Calculated properties

SnTiSiO6 (P1) was studied in LAK (remark: doubtful: it includes the strain energy of another functional's geometry), where its energy of mixing ΔE_mix (reference states: SnSi₂O₆ and SnTi₂O₆, both in space group C2) equals 1.501 meV/atom.